{"compound": "GaP", "space_group": "F-43m", "system": "slip by 1/2[110] on (001), between atomic planes 1.36 Å apart", "method": "HSE06 on r²SCAN geometries", "remark": "not checked against measurements", "unstable stacking fault energy (relaxed only along the normal) [mJ/m²]": 2847}
{"compound": "hexagonal BeO", "space_group": "P6₃mc, no. 186", "system": "glide on (0001) with slip vector 1/3[1-100], glide-set plane, stretched 3% along the slip-plane normal, with the work term of that constant normal stress included in the energy", "method": "HSE06 on r²SCAN geometries", "remark": "not checked against measurements", "unstable stacking fault energy (relaxed only along the normal) [mJ/m²]": 1593, "fault energy after the whole slip (relaxed only along the normal) [mJ/m²]": 72.0}
{"compound": "hexagonal AlN", "space_group": "P6₃mc, no. 186", "system": "glide on (11-22) with slip vector 1/3[-1-123], glide plane in the 1.01 Å interlayer gap", "method": "r2SCAN", "remark": "not checked against measurements", "unstable stacking fault energy (relaxed only along the normal) [mJ/m²]": 3942, "fraction of the slip at the energy's maximum (relaxed only along the normal)": 0.73, "greatest restoring stress (relaxed only along the normal) [GPa]": 44.70}
{"compound": "cubic CoSi₂", "space_group": "Fm-3m, no. 225", "system": "glide on (111) with slip vector 1/2[1-10], glide plane in the 1.53 Å interlayer gap", "method": "LDA on r²SCAN geometries", "remark": "not checked against measurements", "unstable stacking fault energy (relaxed only along the normal) [mJ/m²]": 1967}